First-principles data

crystal & space group & system & functional & remark & result \\
\hline
ordered W$_{0.75}$Mo$_{0.25}$Ge$_{0.25}$Si$_{1.75}$ & Imm2 & Nb dopant on a W site (next to 1 Ge and 9 Si), 1 in 9 & optB88-vdW & - & DOS within ~0.4 eV of E$_F$ 0.190 states/eV per atom \\
thulium trihydride (0001) surface & P6$_3$/mmc & 12.8 Å film & PBEsol & - & magnetic moment per atom 0.44 μB/atom \\
dibarium trisilicate (001) surface & P2$_1$/c & 13.9 Å film & PBEsol & - & E$_{surf}$ 1.10 J/m² \\
Cd$_2$Hg$_3$ZnSe$_6$ & P3m1 & neutral Hg vacancy (site 2 of 3), 36-atom cell, from the pure elements & PBEsol & - & defect formation enthalpy ΔH$_f$ 2.03 eV \\
Rb$_4$AuBr$_3$ & Cmmm & neutral Br self-interstitial, 32-atom cell, from the pure elements & AM05 & doubtful: it includes the strain energy of another functional's geometry & defect formation enthalpy ΔH$_f$ -1.50 eV \\
Ti3Ag2 & I4/mmm & - & r2SCAN & - & a-axis length 3.193 angstrom; length of lattice vector c 16.61 angstrom \\
Ni6Zn2Ge & - & (10-10) film, about 12 Å thick (on the ordered crystal's own axes), with Au for the outermost Ni & HISS & - & work function φ 5.04 eV \\
PbCdSe2 & R3m & P substituting for Se (3-fold site), 1 in 14 & DD-RSH-CAM & doubtful & theoretical largest gap near E$_F$ 0.656 eV; theoretical occupied-unoccupied gap 0.656 eV \\
Fe$_5$PtPdNi$_3$ (110) surface & P4mm & 7.3 Å film & PET-OMat-S (machine-learned potential) & - & E$_{surf}$ 2.16 J/m² \\
La$_4$Pt$_3$Au & Pm$\bar{3}$m & neutral Au vacancy, 32-atom cell, from the pure elements & PBEsol & - & defect formation enthalpy ΔH$_f$ 1.30 eV \\
indium bismuthide (010) surface & Pmmn & 11.3 Å film & HSE06 & doubtful: it includes the strain energy of another functional's geometry & E$_{surf}$ 0.35 J/m² \\
La$_2$MnNiO$_6$ (010) surface & P2$_1$/c & 8.1 Å film & r²SCAN+rVV10 & - & ionization energy 5.44 eV \\